| Formula | Space group | Case | Functional | Remark | Smallest-magnitude principal value of the ¹¹B hyperfine tensor [MHz] | Boron-11 HFC principal value (second largest in magnitude) [MHz] | Boron-11 HFC principal value (largest in magnitude) [MHz] | Core-polarization contribution to the ¹¹B isotropic hyperfine coupling constant [MHz] |
|---|---|---|---|---|---|---|---|---|
| BN (boron nitride) | #216 | C_N, charge 0, spin 1/2, about C3v symmetry, nucleus: B with 4 N at 1.56 Å, 3.88 Å from the atom with the most spin, mean of 3 alike | HSE06 | in a test radical the isotropic part was over 25% off the all-electron value | -0.19 | -0.24 | 2.47 | -0.40 |